First-principles data

| formula | case | theory | remark | result |
|---|---|---|---|---|
| Si0.5Ge0.5(100)-(2×1), with one H on each dimer atom | etch step H2O2(g) → H2O (near the surface, with no covalent bond to it) + O (on the site's neighbour Si and a further Ge), with the surface's Si-Ge parted (the first reaction of H2O2 near the Si-Si back bond of (*Ge)(*GeH)(*Si)SiH), at a site with one Si that starts bonded to Si at 2.36, Si at 2.36, Si at 2.39 and Ge at 2.41 Å, 1.22 nm² cell | r2SCAN+rVV10 | one random arrangement of the alloy | TS bond distance of the O–O bond cleaved in the reaction 1.71 angstrom; lower limit of the transition-state imaginary vibrational frequency 362 cm⁻¹ |
| silicon (100)-(2×1) with a single hydrogen on each dimer atom | etch step H2O2(g) → H2O (near the surface, with no covalent bond to it) + O (on the site's own Ge and its neighbour Si), with the surface's Ge-Si (the named bond) parted (the first reaction of H2O2 near the Ge-Si dimer bond of (*Si)2(*SiH)GeH; Ge in place of the reacting Si atom), 1.18 nm² slab cell | r2SCAN+rVV10 | - | O···O separation in the transition state, a bond that is broken 1.69 angstrom; lower limit of the imaginary vibrational frequency at the transition state 378 cm⁻¹ |